Computed values

r2SCAN predicts that SrMg₃ (P6₃/mmc, No. 194) (biaxial ε∥ = +1.5%, (0001) plane) (remark: doubtful) has a strain energy Es of 1.360 meV per atom.
PET-OMat-S (machine-learned potential) predicts that RuNiGe₂ (P4/mmm, No. 123) (shear strain of +5.4% between the [110] and [001] directions) has a strain energy Es of 3.477 meV per atom and a shear stress component of 1.558 GPa.
PBEsol predicts that ilmenite LiNbO₃ (biaxial ε∥ = +2.4%, (0001) plane) has a strain energy Es of 12.20 meV per atom and an average in-plane stress (σxx + σyy)/2 (tensile > 0) of 7.109 GPa.
PET-OMat-S (machine-learned potential) predicts that Ti₃V₃C₂N₄ (C2/m, No. 12) (biaxial ε∥ = -1.2%, (001) plane) has a strain energy Es of 4.862 meV per atom and an average in-plane stress (σxx + σyy)/2 (tensile > 0) of -7.038 GPa.
PBE gives Pb₂CdSeTe₂ (I4mm, No. 107) (+3% biaxial strain in (001), no Poisson relaxation) a strain energy Es of 16.04 meV per atom and an average in-plane stress (σxx + σyy)/2 (tensile > 0) of 2.555 GPa.
rigid-ion Morse (force field) predicts that CoZnO2 (P3m1) (-1% biaxial strain in the (0001) plane) (remark: not the ground state) has a strain energy Es of 1.288 meV per atom and an average in-plane stress (σxx + σyy)/2 (tensile > 0) of -1.796 GPa.
PBE+D3(BJ) predicts that 1T-SnSe2 (P-3m1) (+2% biaxial strain in the (0001) plane, other dimensions held) has a strain energy Es of 7.571 meV per atom and an average in-plane stress (σxx + σyy)/2 (tensile > 0) of 2.416 GPa.
PBE+D3(BJ) gives HgPSe₃ (C2/m, No. 12) (+2% biaxial strain in (001), no Poisson relaxation) a strain energy Es of 5.407 meV per atom and an average in-plane stress (σxx + σyy)/2 (tensile > 0) of 1.674 GPa.
PET-OMAD-S (machine-learned potential) gives TaNbP₂ (Imm2, No. 44) (biaxial ε∥ = +1%, (001) plane) a strain energy Es of 3.235 meV per atom and an average in-plane stress (σxx + σyy)/2 (tensile > 0) of 3.367 GPa.
MACE-MPA-0 (machine-learned potential) predicts that β-pyrochlore RbOs₂O₆ (biaxial ε∥ = -0.75%, (001) plane) has a strain energy Es of 0.956 meV per atom and an average in-plane stress (σxx + σyy)/2 (tensile > 0) of -1.385 GPa.
r²SCAN+rVV10 predicts that SnGe₄SeTe₄ (Cm, No. 8) (-3% biaxial strain in (100), no Poisson relaxation) (remark: doubtful) has a strain energy Es of 14.93 meV per atom.
Stillinger-Weber (force field) predicts that HgZnTe2 (P-4m2) (+3% biaxial strain in the (110) plane) has a strain energy Es of 9.515 meV per atom and an average in-plane stress (σxx + σyy)/2 (tensile > 0) of 1.650 GPa.
PBEsol predicts that ZrSiC₂ (P3m1, No. 156) (biaxial ε∥ = -2%, (0001) plane) has a strain energy Es of 11.16 meV per atom and an average in-plane stress (σxx + σyy)/2 (tensile > 0) of -6.851 GPa.
SevenNet-0 (machine-learned potential) gives HfTiO₄ (P4/nbm, No. 125) (biaxial ε∥ = -0.8%, (001) plane) a strain energy Es of 1.751 meV per atom and an average in-plane stress (σxx + σyy)/2 (tensile > 0) of -3.342 GPa.
rigid-ion Morse (force field) predicts that cubic BaTiO₃ (biaxial ε∥ = -3%, (110) plane) has a strain energy Es of 26.73 meV per atom and an average in-plane stress (σxx + σyy)/2 (tensile > 0) of -11.63 GPa.
SevenNet-0 (machine-learned potential) predicts that TbTe₂ (P4/nmm, No. 129) (biaxial ε∥ = +1.5%, (001) plane) has a strain energy Es of 2.732 meV per atom and an average in-plane stress (σxx + σyy)/2 (tensile > 0) of 1.043 GPa.